Simulation summary

* interstitial C at the coincidence interface of Al-terminated θ-CuAl2(001) with Ta-terminated WC-type TaN(0001), most stable site, one solute atom per 1.08 nm², matched at 3:15 surface cells, rotated by 15°, TaN strained by 0.1% and -3.7%: r2SCAN meta-GGA (remark: an idealized interface, with no sites tried inside the TaN) minimum C-Al distance from the solute 1.99 Å, net Bader charge of the C solute -3.13 e, volume of the Voronoi polyhedron around the C solute 10.7 Å³